{"compound": "Sc2Pd5Al", "space_group": "Pbam", "system": "La substituting for Sc, 1 in 8", "method": "PBEsol", "density of electronic states g(E) within roughly 0.4 eV on either side of the Fermi level [states/eV per atom]": 0.506}
{"compound": "trigonal Ni3 Rh1 Se8", "space_group": "P-3m1", "method": "rVV10", "remark": "without LO-TO splitting", "maximum zone-center phonon frequency (no LO-TO splitting) [cm-1]": 250}
{"compound": "tetragonal Ru1 Ta2(110)", "space_group": "P4/mmm", "system": "slab thickness = 4.5 Å", "method": "HSE06", "calculated electronic band gap [eV]": 0.00}
{"compound": "Al2 As2 In1 N1", "system": "film with its surfaces parallel to the (11-20) planes, around 8 Å in thickness, indices relative to the ordered structure's axes", "method": "HSE06", "remark": "doubtful: the k-points may have missed a band edge, or a crossing of bands", "calculated electronic band gap [eV]": 1.66}
{"compound": "monoclinic Ba1 Cs2 I4", "space_group": "C2/m", "system": "neutral cesium-site vacancy, supercell of 28 atoms", "method": "PBEsol", "remark": "doubtful", "total spin magnetic moment of the cell [μB]": 0.485, "maximum site-projected spin moment [μB]": 0.119}
{"compound": "Cl2 Mo1 O2", "system": "nitrogen dopant on an oxygen site (site 2 of 2) in a sheet, 1 of 8 replaced", "method": "HSE06", "calculated max. energy gap near EF [eV]": 2.010, "calculated E_gap (HOMO-LUMO) [eV]": 1.410, "total spin magnetic moment of the cell [μB]": 1, "maximum site-projected spin moment [μB]": 0.415}
{"compound": "Hf7TaC6N2", "space_group": "Cm", "system": "neutral Ta-on-Hf antisite (site 6 of 7), 48-atom cell", "method": "r2SCAN", "density of electronic states g(E) within roughly 0.4 eV on either side of the Fermi level [states/eV per atom]": 0.207}
{"compound": "SiSe2", "space_group": "P21/c", "system": "Bi substituting for Si (site 1 of 2), 1 in 8", "method": "r2SCAN+rVV10", "remark": "doubtful: it includes the strain energy of another functional's geometry", "substitution energy E_sub [eV]": 1.64}
{"compound": "cubic Ag1 Ca1 Cu1 Y1", "space_group": "F-43m", "system": "neutral calcium-site vacancy, 32-atom host supercell, chemical potentials taken from the elemental phases", "method": "PBEsol", "formation energy E_f [eV]": 2.16}
{"compound": "trigonal Al3 Cu1 Ge2 Y3", "space_group": "P31m", "system": "neutral aluminum-site vacancy, supercell of 27 atoms", "method": "vdW-DF3-opt2", "density of electronic states g(E) within roughly 0.4 eV on either side of the Fermi level [states/eV per atom]": 0.452}
{"compound": "C49-TiSi2(110)", "system": "slab thickness = 17.0 Å", "method": "rev-vdW-DF2", "remark": "doubtful: it includes the strain energy of another functional's geometry", "E_surf [J m-2]": 2.11}
{"compound": "tetragonal Ba1 Ge1 Ir1", "space_group": "P4/nmm", "method": "MACE-MPA-0 (machine-learned potential)", "remark": "without LO-TO splitting", "maximum zone-center phonon frequency (no LO-TO splitting) [cm-1]": 187}
{"compound": "cubic Ag3 Ca4 Cd1", "space_group": "Im-3m", "method": "HISS", "density of electronic states g(E) within roughly 0.4 eV on either side of the Fermi level [states/eV per atom]": 0.588, "enthalpy of mixing ΔH_mix from the Pm-3m end members CaAg and CaCd [meV atom⁻¹]": 15.02}
{"compound": "tetragonal Hf1 Ni1 Si2(100)", "space_group": "P4/nmm", "system": "slab thickness = 11.0 Å", "method": "r2SCAN", "electron work function [eV]": 4.43}
{"compound": "tetragonal Ge2 La1 Mn1 Rh1", "space_group": "I-4m2", "system": "platinum dopant on a rhodium site, 1 of 6 replaced", "method": "PBEsol", "density of electronic states g(E) within roughly 0.4 eV on either side of the Fermi level [states/eV per atom]": 0.746, "degree of spin polarisation around EF [%]": 3.50, "total spin magnetic moment of the cell [μB]": 0.428, "maximum site-projected spin moment [μB]": 2.885}
{"compound": "hexagonal As1 Hf1 Pd1", "space_group": "P-62m", "method": "r2SCAN+SOC", "density of electronic states g(E) within roughly 0.2 eV on either side of the Fermi level [states/eV per atom]": 0.592}
{"compound": "cubic Bi1 Sb1 Zr6", "space_group": "Pm-3", "system": "neutral bismuth-on-antimony antisite, 32-atom host supercell, chemical potentials taken from the elemental phases", "method": "PBEsol", "formation energy E_f [eV]": 0.76}
{"compound": "hexagonal Ca1 Y3(11-20)", "space_group": "P-6m2", "system": "slab thickness = 7.2 Å", "method": "LDA", "electron work function [eV]": 2.06}
{"compound": "rhombohedral perovskite LaAlO3", "system": "boron dopant on an aluminum site, 1 of 8 replaced", "method": "r2SCAN", "unit cell dimension a [angstrom]": 5.411, "c lattice constant [angstrom]": 13.11, "average nearest-neighbor distance at the 6-coordinate dopant site [angstrom]": 2.042, "change in average atomic volume [%]": 0.839}
{"compound": "Mg3CdZn3O7", "space_group": "Cm", "system": "neutral Zn vacancy (site 1 of 3), 28-atom cell", "method": "HISS", "calculated E_gap (HOMO-LUMO) [eV]": 1.451, "total spin magnetic moment of the cell [μB]": 2, "maximum site-projected spin moment [μB]": 0.785}
{"compound": "tetragonal As1 Pd5 Zr1", "space_group": "P4/mmm", "system": "titanium dopant on a zirconium site, 1 of 4 replaced", "method": "r2SCAN", "unit cell dimension a [angstrom]": 4.014, "c lattice constant [angstrom]": 7.026, "average nearest-neighbor distance at the 12-coordinate dopant site [angstrom]": 2.791, "change in average atomic volume [%]": -1.117}
{"compound": "FrLuSe2", "space_group": "R-3m", "system": "(11-20) surface, 6.2 Å film", "method": "HSE06", "E_surf [J m-2]": 0.49}
{"compound": "tetragonal Cu1 Fe3 Pt4", "space_group": "P4/mmm", "method": "SevenNet-l3i5 (machine-learned potential)", "bulk elastic modulus [GPa]": 219}
{"compound": "Sr4RuFeO8", "space_group": "Cmmm", "system": "neutral H interstitial, 28-atom cell, from the pure elements", "method": "PBEsol", "remark": "doubtful: the cell isn't fully relaxed", "formation energy E_f [eV]": -0.17}